Computed values

| Crystal | Symmetry | Case | Method | Result |
|---|---|---|---|---|
| VHfO4 | P4/mmm | in the unit cell of HfZrO4 | DFT-PBEsol | net moment 0.17 μB/atom |
| AlIn3As4 | R3m | - | DFT-PBEsol | volume 26.8 Å³/atom |